Calculated properties

Task: estimate the DFT (r2SCAN) result for hexagonal AlTaTiN (P-6m2, No. 187).
Answer: resistivity at 300 K 26.5 μΩ cm

Q: What does r2SCAN+SOC give for monoclinic Ti3S3Se2Te (Cm, No. 8) (remark: doubtful: it includes the strain energy of another functional's geometry)?
A: The formation energy is -1.33 eV/atom.

Q: What does DSH give for monoclinic MoV2O8 (Cm, No. 8)?
A: The calculated band gap is 3.20 eV.

Task: estimate the DFT-PBEsol result for tetragonal Ga2PN (P4/mmm, No. 123) (+2.4% equibiaxial strain in (001), other strain components zero).
Answer: lowest optical phonon at the zone centre (negative if imaginary) -256.5 cm⁻¹

Task: estimate the N12 result for monoclinic AlAg (P2/m, No. 10).
Answer: density of states within about 0.2 eV of the Fermi level 0.345 states/eV per atom

Q: What does PET-OMAD-S (machine-learned potential) give for CuSiPS (R3m)?
A: The elastic constant C44 is 40.18 GPa, the Poisson's ratio (Hill average) is 0.309, the longitudinal speed of sound in a polycrystal is 6.442 km/s, the transverse speed of sound in a polycrystal is 3.384 km/s and the elastic Debye temperature is 434.8 K.

Task: estimate the hybrid DFT (HSE06) result for orthorhombic ordered Cs0.5Rb0.5Te (Pmc2_1, No. 26) (-1% isotropic strain within the (001) plane).
Answer: calculated smallest direct gap 1.797 eV

Q: What does DFT (r2SCAN) give for tetragonal NiCuCo2Zr8 (P422, No. 89)?
A: The density is 7.298 g/cm³, the mean distance to the nearest neighbour is 2.701 Å, the lattice constant a is 6.442 Å, the lattice constant c is 5.317 Å and the mean distance from the Cu site to its 10 nearest neighbours is 2.748 Å.

Q: What does DFT (LDA) give for tetragonal Cu3IrTi4 (P4mm, No. 99)?
A: The calculated band gap is 0.00 eV.

Task: estimate the DFT (r2SCAN) result for rhombohedral ZnBeSe2 (R3m, No. 160) (+3% strain applied along the [0001] axis).
Answer: volume 20.3 Å³/atom

Q: What does GAM give for tetragonal silicon disulfide?
A: The static dielectric constant is 7.0.

Q: What does DFT-PBEsol give for Sr2Zn3 (P-3m1)?
A: The resistivity times mean free path, ρλ (along c) is 24.71 10⁻¹⁶ Ω m², the Poisson's ratio (Hill average) is 0.276, the longitudinal speed of sound in a polycrystal is 3.382 km/s, the transverse speed of sound in a polycrystal is 1.882 km/s and the elastic Debye temperature is 203.9 K.

Task: estimate the r2SCAN+SOC result for HfZr2Au (P4/mmm).
Answer: density of states within about 0.2 eV of the Fermi level 0.739 states/eV per atom and mean Fermi velocity 2.560 10⁵ m/s

Task: estimate the PET-OMAD-S (machine-learned potential) result for LaCuGa2 (R-3m) (remark: without LO-TO splitting).
Answer: highest zone-center phonon 208 cm-1

Task: estimate the vdW-DF2 result for rhombohedral Ta2CSn (R-3m, No. 166).
Answer: density of states within about 0.2 eV of the Fermi level 0.633 states/eV per atom and mean Fermi velocity 4.836 10⁵ m/s

Task: estimate the DFT (LDA) result for Hf2TiRh3 (P4/mmm).
Answer: formation energy -0.81 eV/atom